Computed values

Compound, Symmetry, Case, Theory, Remark, Result
GeSi2, "P-3m1, No. 164", "Sb_Ge (next to 4 Ge), 1 out of 16", OFR2, doubtful: it includes the strain energy of another functional's geometry, substitution energy 1.04 eV
LaO, I-43m, "(001) surface, 11.1 Å film", r2SCAN+D3(BJ)-ATM, -, work function 2.38 eV
Mg3PtPd2Zn3, "P-62m, No. 189", "neutral V_Mg, 27-atom simulation cell, with respect to the elemental phases", DFT-HSE06, doubtful: it includes the strain energy of another functional's geometry, formation energy 1.30 eV
Ca2VO3, "Immm, No. 71", "neutral Vac_Ca, 36-atom simulation cell, with respect to the elemental phases", DFT-r2SCAN, -, formation energy 3.18 eV
gallium vanadate (GaVO4), "Cmcm, No. 63", "(110) slab, film thickness 9.2 Å", DFT-PBEsol, -, computed band gap 0.41 eV
LaRhAsO, P4/nmm, "neutral As vacancy, 32-atom cell, from the pure elements", r2SCAN+rVV10+SOC, doubtful: it includes the strain energy of another functional's geometry, formation energy 2.31 eV
Ag4Sn, I4/m, "(101) surface, 10.6 Å film", DFT-PBEsol, -, work function 4.23 eV
Ti4Ga2AlGe5, "C2, No. 5", "Zr_Ti (12-fold site), 1 out of 16", DFT-PBEsol, -, density of states within about 0.4 eV of the Fermi level 0.447 states/eV per atom